Computed values

- BN (boron nitride) in #186, wurtzite structure, in shear on (0001) along [1-100], other stresses relaxed: r2SCAN lowest phonon frequency at 17.5% shear strain (small-supercell wavevectors, translational modes excluded, negative if imaginary) 8.12 THz, lowest phonon frequency at 24.5% shear strain (small-supercell wavevectors, translational modes excluded, negative if imaginary) 6.12 THz
- La2O3 in P-3m1, A-type structure, in tension along [2-1-10], other stresses relaxed: r2SCAN (remark: past the first instability in r2SCAN) min. phonon freq. (7.5% tensile strain, small-supercell q-points, excl. Γ acoustic modes, imaginary if < 0) -0.94 THz, min. phonon freq. (10% tensile strain, small-supercell q-points, excl. Γ acoustic modes, imaginary if < 0) -1.71 THz, min. phonon freq. (15% tensile strain, small-supercell q-points, excl. Γ acoustic modes, imaginary if < 0) -2.84 THz, min. phonon freq. (25% tensile strain, small-supercell q-points, excl. Γ acoustic modes, imaginary if < 0) -4.50 THz
- RuSi (ruthenium monosilicide) in #221, in shear on (110) along [001], other stresses relaxed: r2SCAN lowest phonon frequency at 7% shear strain (small-supercell wavevectors, translational modes excluded, negative if imaginary) 3.41 THz, lowest phonon frequency at 10.5% shear strain (small-supercell wavevectors, translational modes excluded, negative if imaginary) 1.79 THz
- BAs (boron monoarsenide) in #216, in shear on (110) along [001], other stresses relaxed: r2SCAN lowest phonon frequency at 21% shear strain (small-supercell wavevectors, translational modes excluded, negative if imaginary) 4.36 THz
- TaSi2 (tantalum disilicide) in #180, C40 structure, in shear on (11-20) along [0001], other stresses relaxed: r2SCAN frequency of the softest zone-centre optical mode under 19.2% shear strain (negative values denote imaginary modes) 2.01 THz
- Al3Sc (scandium trialuminide) in #221, L12 structure, in compression along [111], other stresses relaxed: r2SCAN (remark: past the first instability in r2SCAN) minimum phonon frequency over q-points commensurate with a small supercell at a compressive strain of 14% (excluding acoustic modes at Γ, imaginary given as negative) -0.66 THz, minimum phonon frequency over q-points commensurate with a small supercell at a compressive strain of 16% (excluding acoustic modes at Γ, imaginary given as negative) -3.66 THz, minimum phonon frequency over q-points commensurate with a small supercell at a compressive strain of 18% (excluding acoustic modes at Γ, imaginary given as negative) -5.05 THz
- FeAl (iron monoaluminide) in #221, in shear on (112) along [-1-11], other stresses relaxed: r2SCAN (remark: a lower, probably false magnetic state was set aside; run without spin, though a magnetic state lies lower at the highest stress; past the first instability in r2SCAN) lowest phonon frequency at 10.5% shear strain (small-supercell wavevectors, translational modes excluded, negative if imaginary) -2.01 THz, lowest phonon frequency at 14% shear strain (small-supercell wavevectors, translational modes excluded, negative if imaginary) -3.09 THz, lowest phonon frequency at 24.5% shear strain (small-supercell wavevectors, translational modes excluded, negative if imaginary) -5.21 THz
- Ti2AlC in #194, MAX-phase structure, in shear on (0001) along [2-1-10], other stresses relaxed: r2SCAN lowest phonon frequency at 12.2% shear strain (small-supercell wavevectors, translational modes excluded, negative if imaginary) 1.42 THz